Within HSE06, CaPbHf$_2$O$_6$ (P4/mmm, tetragonal) is found to have a theoretical direct band gap of 4.659 eV. Within HSE06@PBE, BaCaW$_2$O$_8$ (I$\bar{4}$, tetragonal) (-1.5% (001) biaxial strain) is found to have a theoretical direct band gap of 6.138 eV. Within PBE0@PBE, SiZrO$_4$ (I$\bar{4}$m2, tetragonal) (biaxially strained by -3.6% in the (001) plane, cell otherwise fixed) is found to have a theoretical direct band gap of 5.817 eV. hexagonal Ge2Sb2Te5 (P-3m1) was studied in PBE0@PBE (remark: doubtful: the k-points may have missed a band edge, or a crossing of bands), where its theoretical direct band gap equals 1.027 eV. When it is measured, the optical gap is 0.5 eV (hexagonal). InAlPAs (Pmm2, orthorhombic) was studied in HSE06, where its theoretical direct band gap equals 1.758 eV. Within r2SCAN, Y$_2$In$_3$GaN$_6$ (Cm, monoclinic) is found to have a theoretical direct band gap of 1.417 eV. Bi$_3$SbSeTe$_5$ (Cm, monoclinic) was studied in PBEsol (remark: doubtful: the gap is so narrow that the bands may be crossed or inverted), where its theoretical direct band gap equals 0.129 eV. Within HSE06@PBE, scheelite hafnium germanate (+2.25% [110] uniaxial strain) is found to have a theoretical direct band gap of 5.777 eV. A sheet of BiInSb4Te9 (+0.8% biaxial strain in its plane) was studied in HSE06@PBE, where its theoretical direct band gap equals 1.094 eV. WSeTe (P$\bar{6}$m2, hexagonal) was studied in PBE+D3(BJ), where its theoretical direct band gap equals 0.754 eV. Within PBE, cubic SnTiO3 (Pm-3m) (on the lattice of PbTiO3) is found to have a theoretical direct band gap of 1.181 eV. Within HSE06@PBE, rutile hafnia (+1% (001) biaxial strain) is found to have a theoretical direct band gap of 5.669 eV. As measured, unstrained HfO2 (phase not stated) has a smallest direct gap of 5.9 eV.